First-principles data

| compound | system | method | remark | result |
|---|---|---|---|---|
| amorphous oxide of In and Zn in the atomic ratio 1:2 | O atom (neighbours Zn at 1.86 Å (which has 3 O), Zn at 1.90 Å (4 O), Zn at 1.94 Å (4 O); 3.28 Å from the defect) at an O vacancy (charge 0; the missing O was bonded to 1 In and 3 Zn; nearest metals In at 1.3 Å, Zn at 1.7 Å, Zn at 2.4 Å, Zn at 2.6 Å and Zn at 3.5 Å), 1 eV line broadening, absolute energy scale set by the measured peak of ZnO | r2SCAN with a full core hole | not checked against measurements; a learned potential made the glass | σ_peak (O K-edge absorption, 1st of 3 peaks) 1.04 Mb; O K-edge XANES peak height (absolute cross section, 2nd of 3 peaks) 0.43 Mb; σ_abs at the 3rd of 3 O K-edge peaks 0.39 Mb |
| amorphous oxide of Ga and Zn in the atomic ratio 1:2 | O atom (neighbours Ga at 1.85 Å (which has 4 O), Zn at 1.93 Å (4 O), Zn at 1.94 Å (4 O)), undefected host, quenched structure no. 7, broadening width 1 eV, energies corrected to reproduce the experimental peak in ZnO | LAK with a full core hole on r2SCAN geometries | not checked against measurements; a learned potential made the glass | σ_peak (O K-edge absorption, 1st of 2 peaks) 1.21 Mb; O K-edge XANES peak height (absolute cross section, 2nd of 2 peaks) 0.49 Mb |
| amorphous oxide of In and Zn in the atomic ratio 1:1 | O atom (of a hydroxyl; neighbours Zn at 2.03 Å (which has 5 O), In at 2.27 Å (6 O), In at 2.36 Å (5 O); H at 0.984 Å; 0.98 Å from the defect) at interstitial H (charge +1; as a hydroxyl; nearest metals Zn at 2.5 Å, Zn at 2.6 Å, Zn at 2.6 Å, In at 2.6 Å and In at 2.8 Å), 1 eV line broadening, absolute energy scale set by the measured peak of ZnO | r2SCAN with a full core hole | not checked against measurements; a learned potential made the glass | σ_peak (O K-edge absorption, 1st of 3 peaks) 0.87 Mb; O K-edge XANES peak height (absolute cross section, 2nd of 3 peaks) 0.96 Mb; σ_abs at the 3rd of 3 O K-edge peaks 1.11 Mb |
| amorphous mixed oxide of indium, gallium and zinc in the atomic proportions 1:1:2 | O atom (neighbours Ga at 1.86 Å (which has 4 O), Zn at 1.97 Å (4 O), In at 2.15 Å (5 O), Zn at 2.31 Å (5 O)), undefected host, quenched structure no. 5, broadening width 1 eV, energies corrected to reproduce the experimental peak in ZnO | LAK with a full core hole on r2SCAN geometries | not checked against measurements; a learned potential made the glass | σ_peak (O K-edge absorption, 1st of 2 peaks) 1.04 Mb; O K-edge XANES peak height (absolute cross section, 2nd of 2 peaks) 0.90 Mb |
| amorphous oxide of In and Ga in the atomic ratio 1:2 | O atom (neighbours Ga at 1.89 Å (which has 6 O), In at 2.06 Å (5 O), In at 2.11 Å (5 O)), undefected host, quenched structure no. 3, broadening width 1 eV, energies corrected to reproduce the experimental peak in ZnO | r2SCAN with a full core hole | not checked against measurements; a learned potential made the glass | σ_peak (O K-edge absorption, 1st of 3 peaks) 0.93 Mb; O K-edge XANES peak height (absolute cross section, 2nd of 3 peaks) 0.78 Mb; σ_abs at the 3rd of 3 O K-edge peaks 0.95 Mb |
| amorphous mixed oxide of indium, gallium and zinc in the atomic proportions 1:1:4 | O atom (neighbours Ga at 1.82 Å (which has 4 O), Zn at 1.88 Å (4 O), Zn at 1.96 Å (4 O)), undefected host, quenched structure no. 6, broadening width 1 eV, energies corrected to reproduce the experimental peak in ZnO | LAK with a full core hole on r2SCAN geometries | not checked against measurements; a learned potential made the glass | σ_peak (O K-edge absorption, 1st of 2 peaks) 0.70 Mb; O K-edge XANES peak height (absolute cross section, 2nd of 2 peaks) 1.20 Mb |
| amorphous oxide of In and Ga in the atomic ratio 2:1 | O atom (of a hydroxyl; neighbours Ga at 1.91 Å (which has 5 O), Ga at 2.08 Å (5 O), In at 2.52 Å (6 O); H at 0.978 Å; 0.98 Å from the defect) at interstitial H (charge +1; as a hydroxyl; nearest metals Ga at 2.4 Å, In at 2.4 Å, Ga at 2.6 Å, Ga at 2.6 Å and In at 2.8 Å), 1 eV line broadening, absolute energy scale set by the measured peak of ZnO | r2SCAN with half a core hole | not checked against measurements; a learned potential made the glass; includes a lasting rearrangement of the glass | σ_peak (O K-edge absorption, 1st of 2 peaks) 1.01 Mb; O K-edge XANES peak height (absolute cross section, 2nd of 2 peaks) 1.43 Mb |
| amorphous oxide of Ga and Zn in the atomic ratio 2:1 | O atom (neighbours Ga at 1.82 Å (which has 4 O), Ga at 1.84 Å (4 O), Zn at 2.05 Å (4 O)), undefected host, quenched structure no. 4, broadening width 1 eV, energies corrected to reproduce the experimental peak in ZnO | LAK with a full core hole on r2SCAN geometries | not checked against measurements; a learned potential made the glass | σ_peak (O K-edge absorption, 1st of 3 peaks) 1.05 Mb; O K-edge XANES peak height (absolute cross section, 2nd of 3 peaks) 0.92 Mb; σ_abs at the 3rd of 3 O K-edge peaks 0.37 Mb |
| amorphous oxide of Ga and Zn in the atomic ratio 1:1 | O atom (neighbours Ga at 1.85 Å (which has 5 O), Ga at 1.97 Å (5 O), Zn at 2.00 Å (5 O)), undefected host, quenched structure no. 5, broadening width 1 eV, energies corrected to reproduce the experimental peak in ZnO | LAK with a full core hole on r2SCAN geometries | not checked against measurements; a learned potential made the glass | σ_peak (O K-edge absorption, 1st of 3 peaks) 0.95 Mb; O K-edge XANES peak height (absolute cross section, 2nd of 3 peaks) 0.73 Mb; σ_abs at the 3rd of 3 O K-edge peaks 0.41 Mb |
| amorphous mixed oxide of indium, gallium and zinc in the atomic proportions 2:1:3 | O atom (neighbours Zn at 1.93 Å (which has 4 O), Zn at 1.96 Å (5 O), Zn at 1.99 Å (4 O), Zn at 2.06 Å (4 O)), undefected host, quenched structure no. 5, broadening width 1 eV, energies corrected to reproduce the experimental peak in ZnO | r2SCAN with a full core hole | not checked against measurements; a learned potential made the glass | σ_peak (O K-edge absorption, 1st of 3 peaks) 1.16 Mb; O K-edge XANES peak height (absolute cross section, 2nd of 3 peaks) 1.18 Mb; σ_abs at the 3rd of 3 O K-edge peaks 0.38 Mb |
| reduced-density amorphous InGaZnO4 (ρ = 5.53 g cm⁻³) | mean spectrum of 64 random O atoms, pristine structure, 1 eV smearing, energy scale set by matching the ZnO peak to experiment | r2SCAN with half a core hole | not checked against measurements; a learned potential made the glass | absorption cross-section at the only O K-edge peak 0.95 Mb |
| amorphous Ga2O3 | O atom (neighbours Ga at 1.88 Å (which has 4 O), Ga at 1.90 Å (4 O), Ga at 1.94 Å (4 O); 2.56 Å from the defect) at an O vacancy (charge 0; the missing O was bonded to 3 Ga; nearest metals Ga at 1.4 Å, Ga at 1.8 Å, Ga at 2.2 Å, Ga at 2.8 Å and Ga at 3.0 Å), 1 eV line broadening, absolute energy scale set by the measured peak of ZnO | r2SCAN with half a core hole | not checked against measurements; a learned potential made the glass | σ_peak (O K-edge absorption, 1st of 3 peaks) 1.39 Mb; O K-edge XANES peak height (absolute cross section, 2nd of 3 peaks) 0.97 Mb; σ_abs at the 3rd of 3 O K-edge peaks 0.66 Mb |